Simulation summary

| crystal | space group | system | functional | remark | result |
|---|---|---|---|---|---|
| tetragonal P42/nmc ZrO$_{2}$ with Fe substituting 6.25% of the cation sites and charge-compensating vacancies on 1.56% of the O sites | - | stress-free, Zr$_{30}$Fe$_{2}$O$_{63}$ SQS supercell, one configuration | r²SCAN+rVV10 | not checked against measurements; the cell is held, and may deform if free | average high-frequency dielectric constant ε$_{∞}$ 5.16 |
| aqueous Ge-O scission with H$_{2}$O$_{2}$ as the etching species (no O-O cleavage, Ge(OH)$_{3}$-OGeH$_{3}$ cluster for GeO$_{2}$) | - | associative attack at 1 molar etchant, with 3 more water molecules included explicitly | ωB97M-V/SMD//B3LYP-D4 | this method missed its lab check; the change with temperature is unreliable | activation free energy at 80 °C (largest rise from the reactants or any earlier minimum) 67.6 kJ/mol; base-10 logarithm of the per-bond Eyring rate in s⁻¹ at 80 °C and an etchant concentration of 1 mol L⁻¹ 2.9 |
| hexagonal La2O3 | P-3m1 | interstitial Sn, in the lowest form on its migration path | GGA-PBEsol | a rival form or path lies close; not checked against measurements | charge-state +4 relaxation volume, Fermi level pinned to the valence band edge 32.9 Å3; relaxation volume (charge state +4, electron reservoir at the CBM) 34.3 Å3 |
| α-cristobalite SiO$_{2}$(101) with 4.9 Q³ silanols/nm² | - | surface O atom (bonded to Si, and to Hf of the adsorbate; 0.4 Å below the adsorbate-free surface's top heavy atom) beside the adsorbed product of the step Hf-O-H* + ZnEt2 → Hf-O-ZnEt* + C2H6 (earlier: HfCl4 binds at O-H and loses Cl as HCl, then H2O replaces the grafted group's Cl with OH, releasing HCl (three times)), surface concentration Γ = 0.61 nm⁻² | r²SCAN+rVV10 | the product may have lower forms | d_O-Si 1.61 Å; O–Hf(ads) bond length 1.94 Å |
| perovskite cell of 4 SrTiO$_{3}$ units with 1 of its strontium atoms replaced by barium | - | (001) film at -3% biaxial strain, space group Cmm2 | DFT-LDA | not checked against measurements; for one orientation of the dopants | energy of the strained cell relative to the stress-free cell 111.9 meV per formula unit; average in-plane stress (tensile positive) -10.1 GPa |
| a-InGaZnO$_{4}$ at a low density of 5.24 g/cm³ | - | nearest metal to an H on metal at an O vacancy holding one H (charge +1) | HSE06 ΔSCF on r²SCAN geometries | not checked against measurements; a learned potential made the glass; some sites aren't minima in HSE06; some sites include a lasting rearrangement of the glass | 1σ spread of the Ga 2p core-level binding-energy shift over 13 sites where that atom is Ga 0.25 eV; 1σ spread of the Zn 2p core-level binding-energy shift over 7 sites where that atom is Zn 0.30 eV |
| alpha-germanium telluride | - | Ba replacing Ge | DD-RSH-CAM | this method missed its lab check | sole stable charge state 0.00 e |
| amorphous In-Ga oxide (In:Ga = 3:1) | - | O atom (bonded to 2 In and 1 Ga; 2.86 Å from the defect) at an O vacancy (charge +2; the missing O was bonded to 1 In and 2 Ga; nearest metals Ga at 2.1 Å, In at 2.3 Å, Ga at 2.8 Å, In at 3.4 Å and Ga at 3.4 Å) | LAK on r²SCAN geometries | such values missed their lab check; a learned potential made the glass; includes a lasting rearrangement of the glass | NQCC C_Q for ¹⁷O 5.85 MHz |
| reaction Ti(CH3)2(Cp)* → Ti(CH3)(Cp)* + CH3* on N/Ti-terminated TiN(100) | - | - | rev-vdW-DF2 | this method missed its lab check | barrier height from the adsorbed reactant to the transition state 1.17 eV |
| O-site N in amorphous Ga-Zn mixed oxide ([Ga]:[Zn] = 2:1) | - | at an O site originally bonded to Ga at 1.94 Å, Zn at 1.97 Å, Zn at 1.98 Å, Ga at 2.13 Å, Fermi level at the conduction band minimum, against ½N2 and ½O2 | HSE | a learned potential made the glass; not checked against measurements, and a related check on crystals missed; one site in one model | formation energy at charge +1 6.59 eV; formation energy at charge -1 2.76 eV |
| a-Si$_{3}$N$_{4}$ with an areal density of 4.3 per nm² for NH$_{2}$ and 4.3 per nm² for NH | - | reaction N-H* + Ru(EtCp)2 → N-Ru(EtCp)* + EtCpH (Ru(EtCp)2 = bis(ethylcyclopentadienyl)ruthenium) at a full inhibitor layer of CF3COOH (bound by CF3COOH + NH2* → C2O2F3* + NH3; 3.4 per nm²), less one molecule per cell,, at a gas pressure of 10 Pa, in a 1.16 nm² simulation cell | transition-state theory on ωB97M-V//r²SCAN+rVV10 | not checked against measurements; its edge-sharing tetrahedra may be unusually reactive; one patch of a glass that a learned potential made; the slab has a lower form; with estimated vibrations | log10 of the site-normalised net rate (s⁻¹) at 150 °C, parallel reactions not considered -29.5; log10 of the site-normalised net rate (s⁻¹) at 250 °C, parallel reactions not considered -24.2; log10 of the site-normalised net rate (s⁻¹) at 350 °C, parallel reactions not considered -20.5 |
| initially bare InP(110) surface at HF coverage of 8.2 nm⁻² | - | removal of one surface atom as In(g), surface area of 1.47 nm² per cell | r²SCAN+rVV10 | not checked against measurements; a rebuilt layer, which a real surface needn't reach; an upper bound | energy required for removal at the least strongly held site found, any ligands being taken from the surface 4.93 eV |
| niobium-doped R3m InGaZnO$_{4}$ with a dopant concentration of 1.4×10²¹ cm⁻³ (11.1% of the gallium sites) | - | layered Ga/Zn ordering, periodically repeated neutral impurities of C$_{s}$ symmetry, r2SCAN lattice of the pure host crystal, spin-orbit coupling not included | HSE06 on r²SCAN geometries | not checked against measurements; another form is close in energy, and other methods may prefer it | Fermi level relative to the conduction band minimum of the undoped host at the same electron concentration with a jellium background 1.374 eV |
| solid In(CH2SiMe3)3 (CH2SiMe3 has SMILES C[Si](C)(C)[CH2-]) | - | molecular crystal, space group P-1, 2 formula units per primitive cell | rev-vdW-DF2 | this method missed its lab check on differences between like compounds | ZPE correction to the sublimation energy -5.7 kJ/mol |
| fourth transition state in the aqueous cleavage of the Si-Si bond of SiH3-SiH3 (a cluster model of silicon) by water (helped by ethylenediamine) | - | 3 further explicit waters, etchant at 1 mol/L, associative path; at this point: 2 H transfers | ωB97M-V/SMD//B3LYP-D4 | - | IAO net charge q(Si) of the central atom 1.02 e; IAO charge q(Si) of the leaving atom 0.05 e |
| cleavage of the Si–H bond in the Si(GeH$_{3}$)F$_{2}$–H cluster model of SiGe by OH⁻ in aqueous solution | - | explicit solvation by 3 further H2O, 1 mol dm⁻³ etchant, associative mechanism as an alternative to the lowest route found | ωB97M-V/SMD//B3LYP-D4 | this method missed its lab check; rough, as a constrained structure stands in for a saddle | activation free energy at 25 °C (largest rise from the reactants or any earlier minimum) 88.0 kJ/mol |
| Si(CH$_{3}$)$_{3}$–NHSiH$_{3}$ + H2O (aqueous Si–N cleavage assisted by H$_{3}$PO$_{4}$, SiCN cluster model) | - | 3 additional explicit water molecules, 1 M etchant, direct pathway without adduct formation | r²SCAN-D4/SMD//B3LYP-D4 | this method missed its lab check; ωB97M-V's Si-N barriers are far below those from measured etch rates | activation free energy at 25 °C (largest rise from the reactants or any earlier minimum) 48.1 kJ/mol; base-10 logarithm of the per-bond Eyring rate in s⁻¹ at 25 °C and an etchant concentration of 1 mol L⁻¹ 4.4 |
| SiF$_{2}$CH$_{3}$* → SiFCH$_{3}$* + F* on the Si-terminated CoSi$_{2}$(111) surface | - | - | harmonic transition-state theory on optB88-vdW//rev-vdW-DF2 | the same calculation in rev-vdW-DF2 missed its lab check on barriers | log10 of the rate constant of the forward reaction in s⁻¹ at 200 °C 7.0; log10 of the rate constant of the forward reaction in s⁻¹ at 300 °C 7.9; log10 of the rate constant of the forward reaction in s⁻¹ at 400 °C 8.6; base-10 logarithm of the per-site reverse rate constant in s⁻¹ at 300 °C and unit coverages 11.0 |
| S substituting for Ni at the metastable form of the coincidence interface of NiAl(110) with N-terminated wurtzite AlN(000-1) | - | one solute atom per 0.93 nm², with AlN strained 3.7% and -2.7% to fit a 8:11 surface-cell match at 12.4° rotation | r²SCAN | this method missed its lab check; an idealized interface, with no sites tried inside the AlN; the clean interface may be only metastable; a lower, rearranged form isn't counted; the conductor would break within itself first; the fracture surfaces are metastable; includes a transfer of charge that parted faces wouldn't have | change in ideal work of separation per segregant atom, Rice-Wang thermodynamic model, segregant on the AlN fracture surface (negative if embrittling) -1.48 eV; shift in the work of separation per unit interface area due to segregation, for cleavage leaving the solute on AlN -0.26 J m⁻² |
| reaction TaCp(CO)4* → Ta(cyclo[CCHCHCHCH])(CO)4* + H* on Si-terminated TaSi2(10-12) | - | - | rev-vdW-DF2 | this method puts whole depositions too far uphill; the surface itself rearranges | energy change of the surface reaction, each species adsorbed on its own -0.55 eV |
| amorphous indium gallium zinc oxide with an atomic ratio of In:Ga:Zn = 2:1:3 | - | metal atom (of those within 4 Å) whose 1s level changes most at interstitial H (charge +1) | LAK on r²SCAN geometries | such values missed their lab check, which had only other elements; a learned potential made the glass | average magnitude of C_Q = e²qQ/h for ¹¹⁵In over 4 sites where the species is In 188 MHz; unsigned quadrupolar coupling C_Q of the ¹¹⁵In nucleus, lowest value among 4 sites where the species is In 33 MHz; maximum magnitude of the ¹¹⁵In quadrupolar coupling constant C_Q over 4 In sites 288 MHz; SD (1σ) of abs(C_Q) for ¹¹⁵In over 4 In sites 114 MHz |
| amorphous In-Ga-Zn oxide (In:Ga:Zn = 1:4:1) | - | O atom (bonded to 1 In and 2 Ga; 3.56 Å from the defect) at an O vacancy holding two H (charge +2; as one H on metal and a hydroxyl; the missing O was bonded to 3 Ga; nearest metals Ga at 1.8 Å, Ga at 2.4 Å, Ga at 2.8 Å, Ga at 2.9 Å and Ga at 3.1 Å) | r²SCAN | not checked against measurements; a learned potential made the glass; without the cell's charged background, about 0.2 eV higher per unit of positive charge; with the core hole its sign may differ | O 1s binding energy shift without final-state effects, relative to the O average in the defect-free film 0.51 eV; initial-state contribution to the O 1s binding energy shift, referenced to the same atom with no defect present 0.09 eV |
| AlN(0001) with θ(NH$_{2}$) = 0.75 and θ(NH$_{3}$) = 0.25 per top-layer Al atom | - | reaction Ru(PhEt)(Et-chd) → Ru(PhEt)* + Et-chd (Ru(PhEt)(Et-chd) = (1-ethyl-1,4-cyclohexadiene)(ethylbenzene)ruthenium), A = 1.00 nm² per cell | r²SCAN+rVV10 | not checked against measurements; the polar slab has an unscreened field; the product isn't quite the equation's | ΔE, separated reactants → separated products 1.64 eV |
| RuAl(110) (clean surface) | - | C atom (bonded to 2 H, C and Ru; one of 2 alike) of intact adsorbed tricarbonyl(2,3-dimethylbutadiene)ruthenium, surface concentration Γ = 1.00 nm⁻² | PBEsol ΔSCF on r²SCAN+rVV10 geometries | its lab check passed, but had no case like this; at best metastable, as a reacted form is lower | binding energy of the C 1s photoemission line (zero at the Fermi level, calibrated using one measured line) 283.81 eV |